Computed values

According to optB86b-vdW on r2SCAN geometries, dissolved Nb in Mo3Al (Pm-3n) (rich limits set by the pure elements or spontaneous vacancies, ignoring other compounds) (remark: the same calculation in r2SCAN missed its lab check; this route is in doubt) has an equilibrium activation energy for diffusion by the Mo vacancy mechanism, relative to its most stable site (Mo-rich limit) of 6.51 eV and an equilibrium E_a for Mo-vacancy-assisted diffusion from the ground-state site, Al-rich of 6.21 eV. According to optB86b-vdW on r2SCAN geometries, solute Ti atoms in MoC (P-6m2) (chemical-potential range limited by precipitation of the pure elements or by vacancies forming spontaneously, without other compounds as competing phases) (remark: the same calculation in r2SCAN missed its lab check) has an equilibrium activation energy for diffusion by the Mo vacancy mechanism, relative to its most stable site (Mo-rich limit) of 8.87 eV and an equilibrium E_a for Mo-vacancy-assisted diffusion from the ground-state site, C-rich of 8.42 eV. According to optB86b-vdW on r2SCAN geometries, dissolved In in Mo2C (Pbcn) (rich limits set by the pure elements or spontaneous vacancies, ignoring other compounds) (remark: the same calculation in r2SCAN missed its lab check) has an equilibrium activation energy for diffusion by the Mo vacancy mechanism, relative to its most stable site (Mo-rich limit) of 5.23 eV and an equilibrium E_a for Mo-vacancy-assisted diffusion from the ground-state site, C-rich of 4.95 eV. According to r²SCAN, solute Hf atoms in Mo3Si (Pm-3n) (chemical-potential range limited by precipitation of the pure elements or by vacancies forming spontaneously, without other compounds as competing phases) (remark: this method missed its lab check) has an equilibrium activation energy for diffusion by the Mo vacancy mechanism, relative to its most stable site (Mo-rich limit) of 5.40 eV and an equilibrium E_a for Mo-vacancy-assisted diffusion from the ground-state site, Si-rich of 4.96 eV.